Computed values

Crystal	Symmetry	Theory	N(E) within ~0.4 eV of EF [states/eV per atom]
orthorhombic PtSi	Pnma	DFT-r2SCAN	0.228